Simulation summary

According to PBEsol on HSE06 geometries, a vacancy of Al in α-Al2O3 (R-3c) (charge -2, spin 1/2, about C1 symmetry, nucleus: O with 4 Al at 1.84 to 1.98 Å, 2.62 Å from the atom with the most spin) has an isotropic hyperfine interaction with the oxygen-17 nucleus of 0.44 MHz, an anisotropic ¹⁷O hyperfine coupling constant b (A∥ = a + 2b) of -3.39 MHz, a quadrupolar coupling constant χ of oxygen-17 of 1.93 MHz and a ∫(ρ↑ − ρ↓) dV over the atom's Voronoi cell of 0.019 electrons.